Calculated properties

reaction C2H2* → 2 CH* on N-terminated ε-TaN(10-11) by optB88-vdW//rev-vdW-DF2 (remark: not checked against measurements) → reaction energy with each species adsorbed separately -0.47 eV
clean (100) surface of TiN, C atom (bonded to 2 H and 2 C) of intact adsorbed Si(nPr)Cl3, coverage 0.86 per nm² by r²SCAN ΔSCF on r²SCAN+rVV10 geometries (remark: its lab check passed, but had no case like this; at best metastable, as a reacted form is lower; a bond of the surface opens; the hole is probably overscreened in this small cell) → Fermi-referenced C 1s XPS binding energy calibrated to a single measured peak 285.91 eV
gaseous Ni(CO)2(CNMe)⁺, doublet, cation of: dicarbonyl(methyl isocyanide)nickel by ωB97X-D3(BJ) → Ni Hirshfeld charge 0.24 e, minimum Hirshfeld fragment charge of one carbonyl ligand 0.19 e, highest sum of the C and O Hirshfeld charges within one carbonyl ligand 0.21 e, Hirshfeld charge on the methyl isocyanide ligand 0.35 e, Hirshfeld spin on Ni 0.91, min. Hirshfeld spin pop., single carbonyl ligand 0.02
reaction Ni(CH2CHCH2)Cp(g) + SiH3CH3(g) → NiSi(s) + CpH(g) + CH3CHCH2(g) + 1/2 H2(g) + CH3(g) by CCSD(T) with measured sublimation enthalpies and rev-vdW-DF2's formation energy of the solid → ΔH(298 K) of reaction 0.30 eV
the aqueous cleavage of the Si-O bond of Si(OSiH3)(OH)2-OSiH3 (a cluster model of SiO2) by H2O2 (keeping its O-O bond), 3 further explicit waters, etchant at 1 mol/L, associative path by B3LYP-D4/C-PCM (remark: this method missed its lab check) → Gibbs free energy increase at 25 °C between the two points that define the ωB97M-V barrier 86.2 kJ/mol
self-trapped holes (a peroxide at charge +2) in amorphous In-Ga oxide (In:Ga = 1:1), on atoms within a few Å of an O site at the top of the valence band, originally bonded to Ga at 1.85 Å, In at 2.06 Å, In at 2.16 Å by HISS (remark: a learned potential made the glass; not checked against measurements, and a related check on crystals missed; one site in one model) → (2+/0) thermodynamic transition level below the conduction band edge 2.13 eV, (2+/0) thermodynamic transition level above the valence band edge 1.59 eV
clean Ru(0001), surface Ru atom (bonded to 9 Ru, and to O and C of the adsorbate; level with the adsorbate-free surface's top heavy atom; one of 2 alike) beside intact adsorbed CoCp(CO)2, coverage 0.99 per nm² by r²SCAN+rVV10 (remark: at best metastable, as a reacted form is lower) → smallest bonded Ru–Ru distance 2.56 Å, longest Ru-Ru bond distance 2.79 Å, Ru(surface)-O(adsorbate) bond distance 2.16 Å, Ru(surface)-C(adsorbate) bond distance 2.17 Å
baddeleyite-type hafnium(IV) oxide, Si–O defect pair (Si_Hf–O_i), charge +1, spin 1/2, about C1 symmetry, nucleus: Hf with 7 O at 2.05 to 2.21 Å, 2.98 Å from the atom with the most spin by PBEsol on HSE06 geometries → atomic spin population (Voronoi partitioning) 0.002 electrons
third transition state in the aqueous cleavage of the Si-O bond of SiF3-OB(OH)2 (a cluster model of borosilicate glass) by HF with H3O⁺, 3 further explicit waters, etchant at 1 mol/L, its parts already together, associative path; at this point: Si-O breaks by ωB97M-V/SMD//B3LYP-D4 → Wiberg bond index (WBI) for the Si-O bond to the departing group 0.04, central Si atomic charge (IAO) 2.09 e, q_IAO(leaving O) -0.74 e
a-Al2O3 with a surface OH coverage of 7.2 per nm², reaction O-H* + AlMe3 → O-AlMe2* + CH4 (AlMe3 = trimethylaluminium) at a full inhibitor layer of bis(dimethylamino)dimethylsilane (bound by SiMe2(NMe2)2 + H* → SiC4H12N* + C2H7N; 1.8 per nm²), less one molecule per cell,, 1.11 nm² cell by r²SCAN+rVV10 (remark: one patch of a glass that a learned potential made; the slab has a lower form) → Bader partial charge on the reacting O atom in the transition-state structure -1.59 e, Bader partial charge on the reacting H atom in the transition-state structure 0.44 e, Bader partial charge on the reacting Al atom in the transition-state structure 2.44 e, Bader partial charge on the reacting C atom in the transition-state structure -0.60 e
single Cu adatom at an Si-substituted B-type step of Cu(111), with every second edge atom replaced by Si by transition-state theory on PBEsol with r²SCAN+rVV10's prefactor (remark: the same calculation in r2SCAN+rVV10 missed its lab check on barriers; the added element's arrangement is assumed) → periphery-diffusion hopping rate per path along the foot of the step at 25 °C 4300 s⁻¹, periphery-diffusion hopping rate per path along the foot of the step at 100 °C 250000 s⁻¹, periphery-diffusion hopping rate per path along the foot of the step at 250 °C 2.5e+07 s⁻¹, periphery-diffusion hopping rate per path along the foot of the step at 400 °C 3.3e+08 s⁻¹
amorphous-phase InGaZnO4, O atom (bonded to 2 Ga and 1 Zn; 3.01 Å from the defect) at interstitial H (charge -1; as H on metal; nearest metals Zn at 1.7 Å, Zn at 1.8 Å, Ga at 3.0 Å, Ga at 3.0 Å and Zn at 3.2 Å) by r2SCAN (remark: not checked against measurements; a learned potential made the glass; usually not the lowest form at this charge; without the cell's charged background, about 0.2 eV higher per unit of positive charge; with the core hole its sign may differ) → initial-state O 1s core-level shift (CLS) from the mean O binding energy in the defect-free film -0.15 eV, defect-induced initial-state shift in the O 1s binding energy of the same atom -0.06 eV
the reaction MoF6(g) + 3/2 SiH4(g) → Mo(s) + 3/2 SiF4(g) + 3 H2(g) by ωB97M-V with measured sublimation enthalpies (remark: this method missed its lab check) → ΔH(298 K) of reaction -8.68 eV
amorphous 2:1:1 indium-gallium-zinc oxide, O atom (bonded to 2 In and 1 Ga; 2.39 Å from the defect) at interstitial H (charge +1; as a hydroxyl; nearest metals In at 2.6 Å, In at 2.7 Å, In at 2.7 Å, Zn at 2.8 Å and Ga at 3.2 Å) by HSE06 on r²SCAN geometries (remark: such values missed their lab check; a learned potential made the glass) → ¹⁷O NMR quadrupolar coupling parameter C_Q 4.57 MHz
amorphous 4:1:1 indium-gallium-zinc oxide, In atom (bonded to 5 O and 1 H; to 6 O without the defect; 1.90 Å from the defect) at an O vacancy holding one H (charge +1; as H on metal; the missing O was bonded to 2 In and 1 Ga; nearest metals In at 2.0 Å, In at 2.2 Å, Ga at 2.9 Å, In at 3.3 Å and In at 3.9 Å) by r2SCAN (remark: not checked against measurements; a learned potential made the glass; includes a lasting rearrangement of the glass; without the cell's charged background, about 0.2 eV higher per unit of positive charge; with the core hole its sign may differ) → initial-state In 1s core-level shift (CLS) from the mean In binding energy in the defect-free film 0.78 eV, defect-induced initial-state shift in the In 1s binding energy of the same atom 0.42 eV
F/H-terminated GaN(10-10) (one F per surface Ga, one H per surface N), etch step *NH + HBr(g) → Br (on 1 Ga) + *NH-H (HBr splitting its H-Br bond), 0.99 nm² cell by r²SCAN+rVV10 → ZPE correction to the activation energy from the adsorbed state -0.05 eV, ΔZPE (separated reactants → TS) -0.02 eV, zero-point contribution to the adsorption energy of the reactant 0.03 eV, change in zero-point energy from the separated reactants to the product 0.16 eV
HCl adsorbed on Al/Ni-terminated NiAl(110) by optB88-vdW//rev-vdW-DF2 (remark: the same calculation in rev-vdW-DF2 missed its lab check) → adsorption energy (negative values indicate binding) -0.27 eV
TS1 of Si(OH)3-NH2 + H2O (silicon nitride cluster model, Si–N cleavage, NH3-assisted, aq.), 3 further explicit waters, etchant at 1 mol/L, associative path; at this point: Si-O forms and H transfer by B3LYP-D4/C-PCM → distance between the central Si and the leaving N 1.900 Å, absolute value of the imaginary frequency 166 cm^-1, length of the partially formed Si-O bond 2.291 Å, angle θ between the incipient bond and the bond to the leaving group (LG) 172 °
cubic rhodium aluminide in Pm-3m, H interstitial (H_i), most stable site, H next to 2 Rh by r2SCAN (remark: rough, from a coarse k-mesh) → Ω_rel 4.6 Å3
amorphous SiO2 with 4.1 OH per nm², band of the rock of CH3 bonded to N (mixed with the antisymmetric N-C stretch of CH3 bonded to N; the 4th highest in wavenumber of 4 such; one mode per cell) at the reacting site after the step O-H* + O-Hf(C5H5)(NMe2)2* → (O)2Hf(C5H5)(NMe2)* + HNMe2 (earlier: HfCp(NMe2)3 binds at O-H and loses NMe2 as HNMe2), 1.5 nm² cell by rev-vdW-DF2 (remark: not checked against measurements; one small patch, and a learned potential made the glass; the product may have lower forms) → surface-normal component of the infrared intensity per cell 0.2 km/mol
c-elemental silicon, B–In defect pair (B_Si–In_Si), in its lowest form at each charge by HSE06 → relaxation volume in charge state -1 with the Fermi level at the valence band maximum -4.8 Å3, relaxation volume in charge state -1 with the Fermi level at the conduction band minimum -2.0 Å3, dΔE_f/dε for (001) in-plane biaxial strain (positive in tension), q = -1, εF = 0 at the VBM 37 meV/%, rate of change of the formation energy with uniaxial-stress tensile strain along [110], q = -1, Fermi energy at the valence band edge, lowest value over orientations 2 meV/%, maximum strain derivative of the defect formation energy over orientations, uniaxial tension along [110], charge state -1, Fermi level at the VBM 33 meV/%
gas-phase reaction AsMe3 + HF → AsMe2F + CH4 by PBE0-D3(BJ) (remark: not checked against measurements; the barrier from the reactants' complex may be much higher) → enthalpy of activation at 298 K (one step, relative to separated reactants) 189.3 kJ/mol, entropic term ΔS‡ of the one-step barrier at 298 K and 1 bar, measured from separated reactants -131 J/(mol K)
MgCp2 adsorbed on bare bixbyite In2O3(111), coverage 0.56 per nm², intact by r²SCAN+rVV10 (remark: not checked against measurements; partly dissociated, with a bond stretched by over 18%) → E_ads (negative for stable adsorption) -1.98 eV
gas-phase abstraction pathway from VOCl3 + SiH3 to VOCl2 + SiH3Cl by r²SCAN-D4//ωB97X-D3(BJ) (remark: the same calculation in ωB97M-V missed its lab check on transition metals' reaction enthalpies) → ΔHr(T = 298 K) -90.8 kJ/mol